Calculated properties

bare m-HfO2(-111) surface, surface Hf atom (bonded to 6 O, and to Cl of the adsorbate; 1.4 Å below the adsorbate-free surface's top heavy atom; one of 4 alike) beside intact adsorbed ZrCl4, coverage 0.76 per nm² | r2SCAN ΔSCF on r2SCAN+rVV10 geometries (remark: its lab check passed, but had no case like this; partly dissociated, with a bond stretched by over 18%; its calibration, in a metal, may not carry over; less sure for a transition metal in a compound) | BE(Hf 4f7/2) relative to E_vac of the surface prior to adsorption (single-line experimental calibration) 21.60 eV